Calculated properties

Crystal; System; Theory; Remark; Initial-state O 1s binding-energy shift (relative to its element's mean in the defect-free film) [eV]; Initial-state O 1s binding-energy shift (relative to the same atom without the defect) [eV]
amorphous In2O3 (a-In2O3); "O atom (bonded to 3 In; 2.88 Å from the defect) at an O vacancy (charge +2; the missing O was bonded to 4 In; nearest metals In at 2.2 Å, In at 2.6 Å, In at 2.7 Å, In at 2.8 Å and In at 3.6 Å)"; r²SCAN; "not checked against measurements; a learned potential made the glass; includes a lasting rearrangement of the glass; without the cell's charged background, about 0.2 eV higher per unit of positive charge; with the core hole its sign may differ"; 0.15; -0.07
amorphous oxide with a metal composition of In:Ga:Zn = 3:2:1; "O atom (bonded to 2 In and 1 Ga; 2.82 Å from the defect) at interstitial H (charge -1; as a hydroxyl; nearest metals Ga at 2.3 Å, In at 2.3 Å, In at 2.6 Å, In at 2.9 Å and Ga at 2.9 Å)"; r²SCAN; "not checked against measurements; a learned potential made the glass; it may ionize in a larger cell; metals trap two of the electrons, and in HSE06 such forms are almost never as stable as charge +1; without the cell's charged background, about 0.2 eV higher per unit of positive charge; with the core hole its sign may differ"; -0.34; -0.03
amorphous In-Zn oxide (In:Zn = 2:1); "O atom (bonded to 4 In; 3.20 Å from the defect) at an O vacancy holding one H (charge +1; as H on metal; the missing O was bonded to 2 In and 1 Zn; nearest metals Zn at 1.8 Å, In at 2.1 Å, In at 2.6 Å, In at 3.7 Å and Zn at 3.8 Å)"; r²SCAN; "not checked against measurements; a learned potential made the glass; includes a lasting rearrangement of the glass; without the cell's charged background, about 0.2 eV higher per unit of positive charge; with the core hole its sign may differ"; 0.23; -0.11
amorphous Ga-Zn oxide (Ga:Zn = 2:1); "O atom (bonded to 3 Zn; 3.44 Å from the defect) at interstitial H (charge -1; as a hydroxyl; nearest metals Ga at 2.3 Å, Zn at 2.5 Å, Ga at 2.7 Å, Zn at 2.8 Å and Ga at 2.9 Å)"; r²SCAN; "not checked against measurements; a learned potential made the glass; metals trap two of the electrons; without the cell's charged background, about 0.2 eV higher per unit of positive charge; with the core hole its sign may differ"; -1.01; 0.09
amorphous oxide with a metal composition of In:Ga:Zn = 1:1:4; "O atom (bonded to 1 In and 2 Zn; 3.03 Å from the defect) at interstitial H (charge -1; as a hydroxyl; nearest metals Zn at 2.5 Å, Zn at 2.5 Å, In at 2.7 Å, Zn at 2.7 Å and Zn at 2.8 Å)"; r²SCAN; "not checked against measurements; a learned potential made the glass; metals trap two of the electrons, and in HSE06 such forms are almost never as stable as charge +1; includes a lasting rearrangement of the glass; without the cell's charged background, about 0.2 eV higher per unit of positive charge; with the core hole its sign may differ"; -0.46; 0.10
amorphous In-Ga-Zn oxide (In:Ga:Zn = 2:1:2); "O atom (bonded to 2 In, 1 Ga and 1 Zn; 3.40 Å from the defect) at interstitial H (charge -1; as a hydroxyl; nearest metals In at 2.6 Å, Zn at 2.6 Å, Zn at 2.6 Å, In at 2.7 Å and In at 2.8 Å)"; r²SCAN; "not checked against measurements; a learned potential made the glass; it may ionize in a larger cell; metals trap two of the electrons, and in HSE06 such forms are almost never as stable as charge +1; without the cell's charged background, about 0.2 eV higher per unit of positive charge; with the core hole its sign may differ"; 0.70; 0.02
amorphous In-Zn-O with In:Zn = 1:5; "O atom (bonded to 1 In and 3 Zn; 2.99 Å from the defect) at an O vacancy holding one H (charge -1; as H on metal; the missing O was bonded to 1 In and 3 Zn; nearest metals Zn at 1.7 Å, Zn at 1.9 Å, In at 2.1 Å, Zn at 2.6 Å and Zn at 2.9 Å)"; r²SCAN; "not checked against measurements; a learned potential made the glass; it may ionize in a larger cell; metals trap two of the electrons, and in HSE06 such forms are almost never as stable as charge +1; without the cell's charged background, about 0.2 eV higher per unit of positive charge; with the core hole its sign may differ"; -0.07; -0.28
amorphous oxide with a metal composition of In:Ga:Zn = 1:1:2; "O atom (bonded to 1 In and 3 Zn; 3.35 Å from the defect) at an O vacancy with one H 2.4 Å away (charge -1; as H on metal; the missing O was bonded to 1 In, 1 Ga and 2 Zn; the metals nearest to the vacant site are Zn at 1.5 Å, Zn at 1.6 Å, In at 2.0 Å, Ga at 3.0 Å and Ga at 3.6 Å)"; r²SCAN; "not checked against measurements; a learned potential made the glass; it may ionize in a larger cell; metals trap two of the electrons, and in HSE06 such forms are almost never as stable as charge +1; includes a lasting rearrangement of the glass; without the cell's charged background, about 0.2 eV higher per unit of positive charge; with the core hole its sign may differ"; 0.22; -0.16
amorphous In-Zn-O with In:Zn = 1:3; "O atom (bonded to 2 In and 2 Zn; 3.42 Å from the defect) at an O vacancy (charge +2; the missing O was bonded to 1 In and 3 Zn; nearest metals Zn at 2.1 Å, Zn at 2.1 Å, In at 2.5 Å, Zn at 2.8 Å and In at 3.3 Å)"; r²SCAN; "not checked against measurements; a learned potential made the glass; without the cell's charged background, about 0.2 eV higher per unit of positive charge; with the core hole its sign may differ"; -0.11; -0.07
amorphous In-Ga-O with In:Ga = 2:1; "O atom (bonded to 3 In and 1 Ga; 3.96 Å from the defect) at an O vacancy holding two H (charge 0; as two H on metals; the missing O was bonded to 2 In and 1 Ga; nearest metals Ga at 1.9 Å, In at 2.0 Å, In at 2.1 Å, In at 3.4 Å and In at 3.8 Å)"; r²SCAN; "not checked against measurements; a learned potential made the glass; the structure isn't a minimum in HSE06; includes a lasting rearrangement of the glass; with the core hole its sign may differ"; -0.01; -0.01
amorphous oxide with a metal composition of In:Ga:Zn = 3:1:1; "O atom (neighbours Zn at 1.95 Å (which has 4 O), In at 2.11 Å (5 O), In at 2.15 Å (6 O), In at 2.20 Å (6 O); 2.27 Å from the defect) at an O vacancy with one H 3.9 Å away (charge +1; as H on metal; the missing O was bonded to 1 In and 3 Zn; the metals nearest to the vacant site are Zn at 2.0 Å, Zn at 2.1 Å, Zn at 2.4 Å, In at 2.5 Å and In at 3.0 Å)"; r²SCAN; "not checked against measurements; a learned potential made the glass; without the cell's charged background, about 0.2 eV higher per unit of positive charge; with the core hole its sign may differ"; 0.48; 0.89
amorphous In-Ga oxide (In:Ga = 1:5); "O atom (bonded to 1 In and 2 Ga; 2.99 Å from the defect) at an O vacancy (charge 0; the missing O was bonded to 1 In and 2 Ga; nearest metals Ga at 1.3 Å, Ga at 1.8 Å, In at 2.4 Å, Ga at 3.3 Å and Ga at 3.6 Å)"; r²SCAN; "not checked against measurements; a learned potential made the glass; with the core hole its sign may differ"; -0.59; -0.24
amorphous In-Ga-Zn oxide (In:Ga:Zn = 5:1:6); "O atom (bonded to 1 In and 3 Zn; 3.62 Å from the defect) at interstitial H (charge -1; as a hydroxyl; nearest metals Zn at 2.5 Å, Zn at 2.6 Å, Ga at 2.7 Å, In at 2.7 Å and In at 2.8 Å)"; r²SCAN; "not checked against measurements; a learned potential made the glass; it may ionize in a larger cell; metals trap two of the electrons, and in HSE06 such forms are almost never as stable as charge +1; includes a lasting rearrangement of the glass; without the cell's charged background, about 0.2 eV higher per unit of positive charge; with the core hole its sign may differ"; 0.35; 0.29
amorphous oxide with a metal composition of In:Ga:Zn = 1:4:1; "O atom (bonded to 3 Ga and 1 Zn; 2.46 Å from the defect) at an O vacancy (charge 0; the missing O was bonded to 1 In, 1 Ga and 1 Zn; nearest metals Ga at 1.5 Å, In at 1.6 Å, Zn at 2.2 Å, Ga at 3.3 Å and Ga at 3.6 Å)"; r²SCAN; "not checked against measurements; a learned potential made the glass; with the core hole its sign may differ"; 0.65; 0.41
amorphous In-Ga-Zn oxide (In:Ga:Zn = 5:1:3); "O atom (bonded to 1 In, 1 Ga and 1 Zn; 2.64 Å from the defect) at an O vacancy holding one H (charge -1; as H on metal; the missing O was bonded to 4 In; nearest metals In at 1.7 Å, In at 1.8 Å, In at 2.2 Å, In at 2.4 Å and Zn at 3.2 Å)"; r²SCAN; "not checked against measurements; a learned potential made the glass; it may ionize in a larger cell; metals trap two of the electrons, and in HSE06 such forms are almost never as stable as charge +1; without the cell's charged background, about 0.2 eV higher per unit of positive charge; with the core hole its sign may differ"; -0.31; -0.18
amorphous Ga-Zn oxide (Ga:Zn = 1:2); "O atom (bonded to 4 Zn; 2.68 Å from the defect) at an O vacancy holding two H (charge 0; as two H on metals; the missing O was bonded to 1 Ga and 3 Zn; nearest metals Ga at 1.7 Å, Zn at 2.2 Å, Zn at 2.4 Å, Zn at 2.5 Å and Zn at 3.3 Å)"; r²SCAN; "not checked against measurements; a learned potential made the glass; includes a lasting rearrangement of the glass; with the core hole its sign may differ"; -0.15; -0.06
amorphous Ga-Zn-O with Ga:Zn = 1:1; "O atom (bonded to 2 Ga and 1 Zn; 2.92 Å from the defect) at an O vacancy with one H 2.5 Å away (charge -1; as H on metal; the missing O was bonded to 1 Ga and 2 Zn; the metals nearest to the vacant site are Ga at 1.6 Å, Zn at 1.7 Å, Zn at 2.2 Å, Ga at 2.9 Å and Ga at 3.3 Å)"; r²SCAN; "not checked against measurements; a learned potential made the glass; metals trap two of the electrons; without the cell's charged background, about 0.2 eV higher per unit of positive charge; with the core hole its sign may differ"; 0.15; 0.04
amorphous oxide with a metal composition of In:Ga:Zn = 2:1:3; "O atom (bonded to 2 In and 1 Ga; to 2 In, 1 Ga and 1 Zn without the defect; 2.80 Å from the defect) at interstitial H (charge -1; as a hydroxyl; nearest metals Zn at 2.5 Å, Ga at 2.7 Å, Zn at 2.7 Å, In at 2.9 Å and In at 2.9 Å)"; r²SCAN; "not checked against measurements; a learned potential made the glass; it may ionize in a larger cell; metals trap two of the electrons, and in HSE06 such forms are almost never as stable as charge +1; includes a lasting rearrangement of the glass; without the cell's charged background, about 0.2 eV higher per unit of positive charge; with the core hole its sign may differ"; -0.15; -0.84
amorphous InGaZnO4 (a-InGaZnO4); "O atom (bonded to 1 In and 3 Zn; 3.23 Å from the defect) at an O vacancy with one H 2.3 Å away (charge -1; as H on metal; the missing O was bonded to 1 In and 2 Ga; the metals nearest to the vacant site are Ga at 1.5 Å, Zn at 1.6 Å, Zn at 2.3 Å, Ga at 2.5 Å and Ga at 3.0 Å)"; r²SCAN; "not checked against measurements; a learned potential made the glass; metals trap two of the electrons, and in HSE06 such forms are almost never as stable as charge +1; without the cell's charged background, about 0.2 eV higher per unit of positive charge; with the core hole its sign may differ"; -0.36; -0.14
amorphous In-Ga oxide (In:Ga = 1:1); "O atom (bonded to 2 In and 1 Ga; 3.30 Å from the defect) at interstitial H (charge +1; as a hydroxyl; nearest metals Ga at 2.5 Å, In at 2.7 Å, In at 2.7 Å, Ga at 2.8 Å and In at 3.1 Å)"; r²SCAN; "not checked against measurements; a learned potential made the glass; without the cell's charged background, about 0.2 eV higher per unit of positive charge; with the core hole its sign may differ"; -0.22; -0.29
amorphous In-Ga-Zn oxide (In:Ga:Zn = 10:1:1); "O atom (bonded to 3 In and 1 Ga; 3.79 Å from the defect) at two interstitial H from a split H2 (charge 0; as one H on metal and a hydroxyl; the metals nearest to either H are In at 1.9 Å, In at 2.0 Å, In at 2.5 Å, In at 2.6 Å and In at 2.7 Å)"; r²SCAN; "not checked against measurements; a learned potential made the glass; with the core hole its sign may differ"; 0.29; -0.01
amorphous In-Ga-Zn oxide (In:Ga:Zn = 1:3:2); "O atom (bonded to 1 In and 2 Ga; 3.02 Å from the defect) at interstitial H (charge -1; as H on metal; nearest metals Ga at 1.6 Å, Zn at 1.8 Å, Ga at 3.1 Å, In at 3.2 Å and Ga at 3.3 Å)"; r²SCAN; "not checked against measurements; a learned potential made the glass; usually not the lowest form at this charge; without the cell's charged background, about 0.2 eV higher per unit of positive charge; with the core hole its sign may differ"; -0.14; 0.15
amorphous oxide with a metal composition of In:Ga:Zn = 1:2:1; "O atom (bonded to 3 Ga and 1 Zn; 3.02 Å from the defect) at interstitial H (charge -1; as H on metal; nearest metals Ga at 1.6 Å, Zn at 2.1 Å, In at 2.8 Å, Zn at 3.0 Å and Zn at 3.2 Å)"; r²SCAN; "not checked against measurements; a learned potential made the glass; usually not the lowest form at this charge; without the cell's charged background, about 0.2 eV higher per unit of positive charge; with the core hole its sign may differ"; 0.18; -0.40
amorphous In-Ga-O with In:Ga = 3:1; "O atom (bonded to 3 In and 1 Ga; 3.29 Å from the defect) at an O vacancy (charge 0; the missing O was bonded to 3 In; nearest metals In at 1.6 Å, In at 2.2 Å, In at 2.6 Å, In at 2.8 Å and Ga at 3.0 Å)"; r²SCAN; "not checked against measurements; a learned potential made the glass; with the core hole its sign may differ"; 0.03; 0.01